[r2SCAN meta-GGA] CuFeS2 (I-42d), (112) surface (remark: may be polar): surface formation energy = 0.74 J/m²
[r2SCAN meta-GGA] CNiSr (C2/m): maximum local magnetic moment = 0.37 μB, spontaneous magnetization = 0.00 T, abs(P(EF)) = 0.00 %, lowest energy among non-FM spin configurations, referenced to FM = -5 meV per magnetic atom
[r2SCAN meta-GGA] RhTi4N3 (P63/mmc): formation energy = -1.62 eV atom⁻¹
[r2SCAN meta-GGA] CaB6 (Pm-3m): volumetric mass density = 2.46 g/cm³, cohesive energy of the solid = 6.08 eV atom⁻¹, density of states at the Fermi energy = 0.015 per eV per atom; vs experimental value: density 2.43 g/cm³ (D2_1)